Computed values

At the r²SCAN level, FeMnTaTi in F-43m, No. 216 shows a formation energy of -0.2 eV per atom.
According to r²SCAN, Ca3NiC4 in C2/m has a formation energy of -0.2 eV per atom.
At the r²SCAN level, Zn4Cu4Sc in I4/mmm, No. 139 shows a formation energy of -0.1 eV per atom.
Experimentally, InSe (phase not stated) has a formation enthalpy of -120 kJ/mol, or -0.622 eV/atom. According to r2SCAN+rVV10, monoclinic InSe has a formation energy of -0.6 eV per atom.
According to r²SCAN, AgNaCs2F6 in Fm-3m, No. 225 has a formation energy of -2.4 eV per atom.
At the r²SCAN level, Ni9Mn2Nb in P4/mmm, No. 123 shows a formation energy of -0.2 eV per atom.
At the r2SCAN+rVV10 level, SnSr2Se3 in C2/c, No. 15 shows a formation energy of -1.7 eV per atom.
At the r²SCAN level, Zn3Ir2Y in P6/mmm, No. 191 shows a formation energy of -0.6 eV per atom.
At the r²SCAN level, Pu2HgLiO8 in Cmmm, No. 65 shows a formation energy of -2.1 eV per atom.
At the r2SCAN+rVV10 level, InGaSeS in P3m1 shows a formation energy of -0.6 eV per atom.
According to r2SCAN+U+rVV10, C14H26MnO20S2 in P-1, No. 2 has a formation energy of -0.9 eV per atom.
At the r²SCAN level, GaNiFe2 in F-43m, No. 216 shows a formation energy of -0.2 eV per atom.
According to r²SCAN, CaYRhAg in P4mm has a formation energy of -0.5 eV per atom.
According to r²SCAN, In3Pt12Zr in P4/mmm, No. 123 has a formation energy of -0.6 eV per atom.
At the r2SCAN+rVV10 level, BiIn2Ca in I-4m2, No. 119 shows a formation energy of -0.4 eV per atom.
At the r²SCAN level, Y2Ir5SnSi2 in P4/mbm shows a formation energy of -0.9 eV per atom.